Simulation summary

When Ti<sub>4</sub>FeSi (P4/mcc) is calculated with r2SCAN meta-GGA, the DOS at E<sub>F</sub> is 0.65 per eV per atom.

We ran r2SCAN meta-GGA on Ca<sub>2</sub>Mg<sub>3</sub>Sn<sub>4</sub> (Cmce) and found that its DOS at E<sub>F</sub> is 0.57 per eV per atom.

We ran r²SCAN+U on Cs2UW3O12 (P2/m) and found that its DOS at E<sub>F</sub> is 0.072 per eV per atom.

When Ti<sub>3</sub>Rh<sub>2</sub>IrGa<sub>3</sub> (P-62m) is calculated with r2SCAN meta-GGA, the DOS at E<sub>F</sub> is 0.26 per eV per atom.

We ran r2SCAN meta-GGA on FeGe<sub>2</sub> (iron digermanide) (C2/m) and found that its DOS at E<sub>F</sub> is 0.26 per eV per atom.

When Li2PdBr5 (Cmcm) is calculated with r²SCAN+rVV10, the DOS at E<sub>F</sub> is 0.079 per eV per atom.

We ran r2SCAN meta-GGA on YZrNi10 (Pmmm) and found that its DOS at E<sub>F</sub> is 0.71 per eV per atom.

When BiRhS<sub>2</sub> (P3m1) is calculated with r²SCAN+rVV10, the DOS at E<sub>F</sub> is 0.17 per eV per atom.

When La12Ni5Ga (Immm) is calculated with r2SCAN meta-GGA, the DOS at E<sub>F</sub> is 0.87 per eV per atom.

When La<sub>12</sub>ZnSi<sub>5</sub> (Immm) is calculated with r2SCAN meta-GGA, the DOS at E<sub>F</sub> is 0.92 per eV per atom.

We ran r2SCAN meta-GGA on V<sub>4</sub>NiGa (Cmmm) and found that its DOS at E<sub>F</sub> is 0.62 per eV per atom.

When SrRh<sub>2</sub>Ga<sub>2</sub> (P4/nmm) is calculated with r2SCAN meta-GGA, the DOS at E<sub>F</sub> is 0.38 per eV per atom.

When BaPdAgSb<sub>2</sub> (I-4m2) is calculated with r²SCAN+rVV10, the DOS at E<sub>F</sub> is 0.28 per eV per atom.

When K<sub>4</sub>P<sub>3</sub> (Cmcm) is calculated with r²SCAN+rVV10, the DOS at E<sub>F</sub> is 0.29 per eV per atom.

We ran r2SCAN meta-GGA on Fe<sub>2</sub>SbTe<sub>3</sub> (Pm) and found that its DOS at E<sub>F</sub> is 0.10 per eV per atom.

We ran r2SCAN meta-GGA on FeRhIr2 (Pmm2) and found that its DOS at E<sub>F</sub> is 0.92 per eV per atom.

We ran r2SCAN meta-GGA on Ce<sub>3</sub>Ir<sub>2</sub>B<sub>2</sub>N<sub>3</sub> (I4/mmm) and found that its DOS at E<sub>F</sub> is 0.54 per eV per atom.

When Sc<sub>4</sub>Au<sub>2</sub>O (I4/mmm) is calculated with r2SCAN meta-GGA, the DOS at E<sub>F</sub> is 0.98 per eV per atom.

We ran r2SCAN meta-GGA on Ca<sub>2</sub>Ga<sub>3</sub>Al<sub>5</sub> (Ibam) and found that its DOS at E<sub>F</sub> is 0.22 per eV per atom.

When Ti<sub>3</sub>Nb<sub>2</sub>Al<sub>3</sub> (Immm) is calculated with r2SCAN meta-GGA, the DOS at E<sub>F</sub> is 0.64 per eV per atom.

We ran r2SCAN meta-GGA on V11FeB8 (P2/m) and found that its DOS at E<sub>F</sub> is 0.36 per eV per atom.

When Ba<sub>2</sub>Pd<sub>4</sub>PtSn<sub>3</sub> (P-4m2) is calculated with r2SCAN meta-GGA, the DOS at E<sub>F</sub> is 0.61 per eV per atom.

We ran r2SCAN meta-GGA on YNi<sub>2</sub>Ga<sub>2</sub> (I4/mmm) and found that its DOS at E<sub>F</sub> is 0.54 per eV per atom.

When V3Al (P4/mmm) is calculated with r2SCAN meta-GGA, the DOS at E<sub>F</sub> is 0.41 per eV per atom.